DFT results

* surface reaction NH3_ads → NH2_ads + H_ads on Ru(0001) with 6.9 × 10¹⁴ cm⁻² of preadsorbed Cl, cell cross-section 1.02 nm^2: rev-vdW-DF2 breaking N-H bond distance at the TS 1.62 Å, transition-state imaginary-mode wavenumber with immobile slab atoms, sign dropped 1020 cm^-1, net Bader charge of the adsorbate at the transition state -0.21 e, ZPE difference between transition state and initial state -0.28 eV
* silicon-rich amorphous SiN:H network in which H makes up 13% of the atoms (Si52N56H16 cell), reaction Si-N + HCl → Si-Cl + H-N of one molecule with one Si-N bond, mean value for 3 representative bonds: r2SCAN on r2SCAN+rVV10 geometries (remark: the same calculation in r2SCAN+rVV10 missed its lab check on reaction energies; the glass is a bond-switching model; many such bonds gave no path; at some sites the attacked bond doesn't fully break) reaction energy relative to the gas-phase molecule and the pristine glass (negative = exothermic) 1.01 eV
* amorphous oxide with a metal composition of In:Ga:Zn = 5:1:6, Zn atom (bonded to 4 O at 1.88 to 2.03 Å), no defects, quench #6: r2SCAN (remark: such values missed their lab check; a learned potential made the glass) QCC C_Q for Zn-67 -22.5 MHz, quadrupole asymmetry parameter η 0.30
* o-hafnium oxide in Pca2_1, titanium-for-hafnium substitution neighboring a nitrogen-for-oxygen substitution, charge 0, spin 1/2, on the O site with 3 Hf at a mean 2.10 Å, about C1 symmetry, nucleus: N with 1 Ti at 1.94 Å and 2 Hf at 2.26 Å, part of the defect and with the most spin: r2SCAN on HSE06 geometries (remark: this charge is never the stable one; the electron may be partly the host's own) e²Qq/h (¹⁴N) 5.38 MHz, Voronoi spin population of the atom 0.824 electrons
* (2×1) Si0.5Ge0.5(100) with one hydrogen atom chemisorbed on each atom of the surface dimers, etch step (*Ge)(*Si)(*SiH)GeH + HF(g) → (*Ge)(*SiH)GeHF + *SiH (HF breaking the Ge-Si back bond), Ge with H at 1.54 Å, Si at 2.40 and 2.46 Å and Ge at 2.44 Å in the initial state, 2.40 Å bond ruptured, 1.22 nm² per cell: r2SCAN+rVV10 (remark: its k-points omit Γ, so the gap may be too wide; one random arrangement of the alloy) highest occupied level of the slab relative to the vacuum level before reaction -5.06 eV, E_LUMO (slab, before reaction, vs. vacuum) -3.38 eV
* free-standing Hf0.5Zr0.5O2 slab (parent phase: tetragonal P42/nmc, orientation: (110), cation layers: 6), hkl relative to a 3.6 Å × 3.6 Å × 5.2 Å cell, alternating Hf and Zr cation planes, each surface covered with 3 H2O per 26 Å² cell: r2SCAN+rVV10 (remark: this method missed its lab check; the bare film is only metastable) total-energy change on adsorption per H2O added to the pristine slab (negative if stabilizing) -1.539 eV
* cubic BAs in F-43m, Ti on B's site, with the pure elements as reservoirs: HSE06 (remark: a hybrid suits this metal reservoir poorly; not checked against measurements) most stable charge state with the Fermi level at midgap 0.00 e, formation energy E_f of the defect with charge -1 for a Fermi level at the top of the valence band 4.12 eV
* cubic yttrium oxide, hydrogen interstitial defect neighboring an aluminum-for-yttrium substitution, charge +2, spin 1/2, on the Y site with 6 O at a mean 2.28 Å, about C1 symmetry, nucleus: H with 1 O at 0.98 Å and 2 Y at 2.74 Å, part of the defect, 3.6 Å from the atom with the most spin: r2SCAN on HSE06 geometries ¹H isotropic hyperfine coupling constant -0.39 MHz, ¹H anisotropic hyperfine constant b (A∥ = a + 2b) 1.39 MHz, Voronoi spin population of the atom 0.000 electrons